First-principles data

InF3(01-12), reaction In* + 3 F* + SiI4(g) → In vacancy + InF2I(g) + SiFI3(g) at a top In atom (originally bonded to 6 F), 1.17 nm² cell by ωB97M-V//r2SCAN+rVV10 (remark: r2SCAN+rVV10 missed its lab check on which materials etch) -> overall reaction energy per atom removed 3.25 eV
gas-phase dissociative ionization e⁻ + Hdmae → dmae + H⁺ + 2 e⁻, parent molecule: 2-dimethylaminoethanol, dmae: 2-dimethylaminoethoxyl radical by CCSD(T)//ωB97X-D3(BJ) -> minimum energy thermochemically required for the reaction at 0 K 18.10 eV
gold dialuminide in No. 225, oxygen trapped by the gold vacancy by RPBE on rescaled r2SCAN geometries (remark: not checked against measurements) -> log10 of the vacancy-to-host-atom ratio at which half of the oxygen is trapped at 100 °C -23.7, log10 of the vacancy-to-host-atom ratio at which half of the oxygen is trapped at 400 °C -13.3, log10 of the vacancy-to-host-atom ratio at which half of the oxygen is trapped at 800 °C -8.5
aqueous-phase deprotonation step [Mo(OH)4(H2O)2] → [Mo(OH)5(H2O)]⁻ + H⁺ by LC-ωPBE-D3(BJ)/SMD//B3LYP-D4 with no outer waters and a literature proton hydration energy (remark: the same calculation in ωB97M-V/SMD missed its lab check; the method's mean absolute error on like measurements is 4.1 log units) -> −log₁₀ K_a (T = 25 °C) 10.7
reaction chain-C6* → 2 CCC* on Al/Ir-terminated IrAl(110), chain-C6: a chain of bare carbon atoms by harmonic transition-state theory on optB88-vdW//rev-vdW-DF2 (remark: the same calculation in rev-vdW-DF2 missed its lab check on barriers) -> decadic logarithm of the forward rate coefficient in s⁻¹ at 200 °C -6.8, decadic logarithm of the forward rate coefficient in s⁻¹ at 300 °C -3.5, decadic logarithm of the forward rate coefficient in s⁻¹ at 400 °C -1.1, 300 °C reverse rate constant per site at unit coverages, log10(k/s⁻¹) 4.1
amorphous phase of In-Ga-Zn-O with 2:1:2 cation stoichiometry, In atom (bonded to 6 O at 2.17 to 2.38 Å), non-defective cell, melt-quench realization 1 by r2SCAN with semicore states (remark: such values missed their lab check, which had only other elements; a learned potential made the glass) -> ¹¹⁵In NQCC (C_Q) 188 MHz
bare W(110), reaction [C5H14NSi]* + AlMe3 → Me* + [C5H14NSi]AlMe2* (AlMe3 = trimethylaluminium) at a full inhibitor layer of (dimethylamino)trimethylsilane (bound by SiMe3(NMe2) → SiC5H14N* + ½ H2; 2.0 per nm²), 1.48 nm² cell by r2SCAN+rVV10 (remark: not checked against measurements; other bonds change too) -> reaction energy from the separated reactants to the adsorbed products -1.65 eV
WSi2 in I4/mmm, Pt migration by the vacancy mechanism, on W's site, paired with a vacancy of W by PBEsol on r2SCAN geometries (remark: not checked against measurements; an upper bound; activation energies built on it missed their lab check) -> migration barrier within the (001) plane 6.64 eV, upper-bound activation energy for migration in three dimensions 7.60 eV, energy of the highest solute–vacancy exchange transition state above the lowest-energy solute–vacancy pair 3.05 eV
F⁺ fragment ion production via e⁻ + CHFClI → CHClI + F⁺ + 2e⁻ in the gas phase by B2GP-PLYP-D3(BJ)//ωB97X-D3(BJ) (remark: this method's mean absolute error is over its lab check's limit) -> minimum energy thermochemically required for the reaction at 0 K 21.81 eV
Al2O3(0001) (α phase, hydroxylated, terminal OH: 5.1 nm⁻², bridging OH: 5.1 nm⁻²), surface Al atom (bonded to 6 O; 3.3 Å below the surface's top heavy atom; one of 14 alike) by r2SCAN on r2SCAN+rVV10 geometries -> Q_Bader of Al (ground state) 2.51 e, Bader charge on core-ionised Al, counting the hole's positive charge 2.99 e, range of initial-state Al 2p3/2 core-level shifts among like atoms (max − min) 0.33 eV
clean (100)-oriented TiN surface, reaction [C4H9O3P]H* + MoF6 → [C4H9O3P]MoF5* + HF at a full inhibitor layer of butylphosphonic acid (bound by BuPO3H2 → PC4H10O3* + ½ H2; 5.6 per nm²), 1.78 nm² of surface per supercell by r2SCAN+rVV10 (remark: not checked against measurements; from a constrained structure, not a true saddle; its electronic state is in doubt; the adsorbed precursor is ionized, so this holds only at about one per cell) -> ΔE‡ (from the adsorbed state) 3.90 eV
an adlayer of CHC on Pt(111), 1.29 nm² cell by optB88-vdW//rev-vdW-DF2 (remark: the surface itself rearranges) -> average formation energy per adsorbate at a coverage of 3.1 nm⁻², relative to gas-phase CH4 and H2 3.06 eV, average formation energy per adsorbate at a coverage of 4.7 nm⁻², relative to gas-phase CH4 and H2 3.11 eV, average formation energy per adsorbate at a coverage of 5.4 nm⁻², relative to gas-phase CH4 and H2 3.16 eV, average formation energy per adsorbate at a coverage of 6.2 nm⁻², relative to gas-phase CH4 and H2 3.35 eV
CH3C(O)CHCCH2 on Si-terminated NiSi2(111) by rev-vdW-DF2 -> change in zero-point energy upon adsorption 0.07 eV, Bader net charge Q_ads -2.10 e, ΔWF on adsorption, 1.15 nm² per adsorbate -0.40 eV, highest-frequency harmonic mode of the adsorbate 3040 1/cm
OH-terminated m-HfO2(-111) (terminal OH: 2.3 nm⁻², bridging OH: 2.3 nm⁻²), Mo atom (bonded to 6 C) of intact adsorbed Mo(CO)6, adsorbed at an areal density of 0.76/nm² by HSE06 ΔSCF on r2SCAN+rVV10 geometries (remark: its lab check passed, but had no case like this; its calibration, in a metal, may not carry over; a bond of the surface opens; less sure for a transition metal in a compound) -> Mo 3d5/2 binding energy (referenced to the vacuum level of the adsorbate-free surface, calibrated to one measured line) 233.31 eV
beta-trisilicon tetranitride, substitutional Mg impurity at the Si site, net spin moment: 2 μB for charge 0, 1 μB for charge -1 by HSE06 (remark: from an extrapolated curve; such barriers missed their lab check, and real ones can be far lower) -> classical hole trapping barrier from configuration-coordinate potential energy curves, defect charge -1 before capture 0.00 eV, E_b (Marcus), hole capture, q = -1 0.01 eV
InGaZnO4 in P2/m, Sn on Ga's site next to a vacancy of Zn, Ga and Zn ordered in rows, charge 0, spin 1/2, about C1 symmetry, nucleus: In with 6 O at 2.13 to 2.22 Å, 2.22 Å from the atom with the most spin, the higher in isotropic coupling's size of 2 such by r2SCAN on HSE06 geometries (remark: this charge is never the stable one) -> ¹¹⁵In nuclear quadrupole coupling constant 186 MHz, spin-up minus spin-down electron count in the atom's Voronoi cell -0.005 electrons
interstitial F at the metastable form of the coincidence interface of Al-terminated θ-CuAl2(001) with Ta-terminated WC-type TaN(0001), areal solute density 1/1.08 nm⁻², commensurate 3:15 surface cells, θ = 15°, ε(TaN) = 0.1%, -3.7% by PBEsol (remark: the same calculation in r2SCAN missed its lab check; an idealized interface, with no sites tried inside the TaN; the clean interface may be only metastable; the conductor would break within itself first; the fracture surfaces are metastable) -> Rice-Wang embrittlement energy per solute atom, signed negative for embrittlers and positive for cohesion enhancers, solute ending up on the TaN fracture surface -1.12 eV
methylated amorphous SiO2 (a model of SiOCH), with 2.8 Si-CH3 and 1.4 OH per nm², SiHCl3 adsorbed, 1.45 nm² cell by r2SCAN+rVV10 (remark: one patch of a glass that a learned potential made; the slab may have a lower form) -> minimum interatomic distance between Cl of the adsorbed molecule and H of the substrate surface 2.70 Å, Bader charge of the adsorbate 0.01 e
free pair of neutral chlorine and arsenic atoms, spin treatment: unrestricted, state: lowest found by scalar-relativistic r2SCAN -> total spin squared ⟨S²⟩ at an interatomic distance of 1.8 Å 2.01, total spin squared ⟨S²⟩ at an interatomic distance of 2 Å 2.01
gas-phase dissociative ionization e⁻ + HfF4(NCMe) → HfF4⁺ + MeCN + 2 e⁻, NCMe: acetonitrile by r2SCAN-D4//ωB97X-D3(BJ) (remark: not checked against measurements) -> minimum energy thermochemically required for the reaction at 0 K 14.53 eV
bare Rh(111), surface Rh atom (bonded to 9 Rh, and to Al of the adsorbate; level with the adsorbate-free surface's top heavy atom; one of 2 alike) beside reacted AlMe2(OiPr) (split into C4H10AlO (on Rh) and CH3 (on Rh)), coverage 1.01 per nm² by r2SCAN+rVV10 (remark: other products may be lower) -> minimum Rh–Rh bond length 2.63 Å, longest Rh–Rh bond length 2.75 Å, Rh–Al(ads) bond length 2.48 Å
a single Mo adatom on one layer of pseudomorphic Cu on Co(0001) by r2SCAN+rVV10 (remark: not checked against measurements; the added element's arrangement is assumed) -> E_d (hopping, easiest direction) 0.022 eV
monoclinic zirconium(IV) oxide, substitutional Rh impurity at the Zr site, atoms exchanged with reservoirs of the pure elements by HSE06 (remark: a hybrid suits this metal reservoir poorly; not checked against measurements) -> formation energy (E_F = E_g/2) 9.11 eV, lowest-formation-energy charge state at midgap -1 e, ΔE_f(q = +3) with the Fermi energy at the VBM 7.51 eV, ΔE_f(q = +1) with the Fermi energy at the VBM 8.88 eV, ΔE_f(q = 0) with the Fermi energy at the VBM 9.94 eV, ΔE_f(q = -1) with the Fermi energy at the VBM 11.75 eV
otherwise bare Si(001)-2×1, band of the Ge-H stretch of GeH bonded to three Si (2 modes per cell) at the reacting site before the step H* + H* → H2(g) (at neighbouring atoms of two dimers in one row (Ge-H and Ge-H)), computational cell 2.4 nm² in area by r2SCAN+rVV10 -> intensity-weighted average harmonic wavenumber 2069 1/cm, anharmonic frequency (Morse estimate) 1989 1/cm, ν̃_harm with H replaced by ²H 1473 1/cm